Calculated properties

MgCd3ZnTe5(11-20) surface (space group R3m, no. 160), 4.5 Å slab by HSE06 → CBM depth below vacuum 3.1 eV
cesium uranate(100) surface (space group I4/mmm, no. 139), 6.5 Å slab by r2SCAN → CBM depth below vacuum 2.6 eV
AgZnVO4(100) surface (space group I-4, no. 82), 10.1 Å slab by HSE06 → CBM depth below vacuum 4.1 eV
CdHgS2(11-20) surface (space group R3m, no. 160), 4.1 Å slab by SCAN → CBM depth below vacuum 4.1 eV
AmOCl (space group P4/nmm), (101) surface, 13.6 Å film by HSE06 (remark: doubtful) → CBM depth below vacuum 3.7 eV
CdInPS(11-20) surface (space group R3m, no. 160), 4.1 Å slab by AM05 → CBM depth below vacuum 3.4 eV
wolframite-type iron tungstate(001) surface, 7.4 Å slab by r2SCAN+rVV10 → CBM depth below vacuum 5.3 eV
RbK5P2(11-20) surface (space group P3m1, no. 156), 5.7 Å slab by r2SCAN+D3(BJ)-ATM → CBM depth below vacuum 1.7 eV
LiGeBiTe3(11-20) surface (space group P3m1, no. 156), 6.4 Å slab by LDA → CBM depth below vacuum 4.4 eV
MgZrN2(101) surface (space group I41/amd, no. 141), 12.0 Å slab by r2SCAN → CBM depth below vacuum 2.8 eV
NaH3O2 (space group Pbca, no. 61), nanosheet, N = 2 layers by r2SCAN+D3(BJ) → CBM depth below vacuum 0.9 eV
ZrSe2I2 (space group C2/m, no. 12), nanosheet, 1-layer by HSE03+SOC → CBM depth below vacuum 4.3 eV